[a fit to the RPA's screening (on r2SCAN's bands)] orthorhombic Ge2SeS in Pmn2_1, orthorhombic: screening wave vector = 1.23 Å⁻¹
[r2SCAN+rVV10] trigonal HfBF in P-3m1, trigonal: net spin moment = 0.00 μ_B/atom
[r2SCAN+rVV10] cubic cesium copper indium bromide (Cs2CuInBr6) in Fm-3m, cubic: ρ = 5.00 g cm⁻³, energy relative to the most stable decomposition products = 24 meV/atom, crystal binding energy relative to isolated atoms = 3.06 eV atom⁻¹
[r2SCAN] monoclinic rubidium sodium thallium oxide (Rb2Na3TlO4) in P2_1/m, monoclinic (remark: the crystal is unstable): energy cost of O2 loss = 3.92 eV per molecule